Zr5Ge3(10-10)/SiGe(110) stack; r2SCAN+rVV10; shortest distance across 2.58 Å; interface dipole -1.02 eV
film of Bi(01-12) on FeP2(010); r2SCAN+rVV10 with HSE06 band edges (remark: this method failed a lab check: a barrier's change between two metals on one substrate); electron barrier 0.34 eV; hole barrier 1.27 eV
TaC(100)/tetragonal PbTiO3(100) stack; r2SCAN+rVV10; shortest distance across 2.07 Å; interface dipole 0.09 eV
crystalline Nb3VC4 on amorphous HfO2 with 2 O/nm² between them; r2SCAN with HSE06 band edges (remark: a learned potential made the glass; doubtful); hole barrier 2.817 eV
tetragonal GeO2(100) on Si2CN4(100); r2SCAN+rVV10 with HSE06 band edges; valence offset (film less substrate) -1.85 eV; conduction offset (film less substrate) -3.87 eV
a-Ta2O5/Si(001) interface; r2SCAN with hybrid band edges (remark: a learned potential made the glass; this method failed its lab check); hole barrier 3.79 eV; photoemission threshold 1.54 eV; vs experiment: the interface of Si with Ta2O5: valence band offset 3.25 eV (Si's edge is the higher, film, XPS)
Pmn21 AgCd2GaS4(100) on Fm-3m CdO(100); r2SCAN+rVV10; work of separation 0.78 J/m²; shortest distance across 1.90 Å; interface dipole 1.23 eV
ML SnSe/TaS2 interface; r2SCAN+rVV10; unrelaxed work of separation 0.441 J/m²; spacing 3.058 Å; work function of the contact 6.115 eV; change of vacuum level on adding the sheet -1.198 eV